| compound | space group | theory | remark | result |
|---|---|---|---|---|
| IrMgNi2O6 | #146 | HSE | - | theoretical smallest direct gap 1.05 eV |
| Cl2CsCu | #166 | r2SCAN+rVV10 | - | me* (∥ ab) 0.81 m0; c-axis electron effective mass 0.54 m0 |
| Fe5Co3 | P4/mmm | r²SCAN | - | hyperbolic window width 0.00 eV; average interband ε₂ between 800 and 2500 nm 26 |
| Mn3Si4Ti2 | #64 | r²SCAN | elastically unstable | calculated density 5.19 g/cc |
| Li2O7P2Pb | #155 | r²SCAN | - | hole effective mass mh* in the (001) plane 3.6 m0; hole mass parallel to the c-axis 2.8 m0 |
| FeVO4 | Cmcm | r2SCAN+U | - | electron effective mass 3.10 m0 |
| Y4HfAs5 | I4/m | r²SCAN | - | free-carrier plasma frequency 3.42 eV; root mean square (RMS) electron velocity on the Fermi surface 7.44 ×10⁵ m/s; resistivity–mean free path product (ρλ) 31.7 ×10⁻¹⁶ Ω m²; plasma frequency along the direction where it is lowest 3.35 eV; highest plasma frequency ωp in any direction 3.54 eV; product of bulk resistivity and mean free path (ρ0λ) along the optimal axis 29.4 ×10⁻¹⁶ Ω m² |
| YMo2F11 | Ibam | r2SCAN+U | - | max. atomic-sphere spin moment ms 1.14 μB; min E(other magnetic orders) − min E(altermagnetic orders) -6.8 meV per magnetic atom |